compound; space group; theory; result
langasite-type Fe3Sr3SbSi2O14; -; r2SCAN+U; "density ρ 4.45 g/cm3; energy relative to competing phases -2 meV/atom"
NiP; Pbca; r2SCAN+rVV10; "density ρ 6.01 g/cm3; energy relative to competing phases 19 meV/atom; cohesive energy per atom 4.71 eV atom⁻¹; DOS at the Fermi level 0.28 per eV per atom"